Computed values

compound  method  activation entropy at 298 K and 1 bar relative to the separated reactants on the singlet surface [J/(mol K)]  ZPE correction to the singlet barrier height measured from the isolated reactants [kJ/mol]
gas-phase silylation Ru(C2H5)Cp(CO)2 + SiH4 → Ru(SiH3)Cp(CO)2 + C2H6  ωB97X-D3(BJ)  -142.8  0.7